{"formula": "SrMg4Zn", "sg": "Cmcm", "case": "pair: Mg Zn", "xc": "PET-MAD, in a cluster expansion on structures that the potential relaxed and DFT didn't", "fraction of antisite defects at 1000 K (ML potential cluster expansion) [%]": 11.7, "cluster-expansion ordering energy based on a machine-learned interatomic potential [meV/atom]": 58}